{"formula": "wurtzite AlN", "sg": "P63mc", "case": "O on N's site next to Ti on Al's site, charge +1, spin 1/2, about Cs symmetry, nucleus: N with 3 Al at 1.88 to 1.89 Å and 1 Ti at 2.07 Å, 2.07 Å from the atom with the most spin", "xc": "r2SCAN on HSE06 geometries", "e²Qq/h (¹⁴N) [MHz]": 0.26, "net spin within the atom's Voronoi cell [electrons]": 0.033}